According to GGA-PBEsol, Co (space group Fm-3m) (sheared along [-1-12] on (111), cell otherwise free to relax) has a net magnetisation per cell of 1 atoms at 0% shear deformation of 1.61 Bohr magnetons, a net magnetisation per cell of 1 atoms at 1.4% shear deformation of 1.61 Bohr magnetons, a net magnetisation per cell of 1 atoms at 3.5% shear deformation of 1.61 Bohr magnetons, a net magnetisation per cell of 1 atoms at 7% shear deformation of 1.61 Bohr magnetons, a net magnetisation per cell of 1 atoms at 10.5% shear deformation of 1.62 Bohr magnetons and a net magnetisation per cell of 1 atoms at 14% shear deformation of 1.63 Bohr magnetons.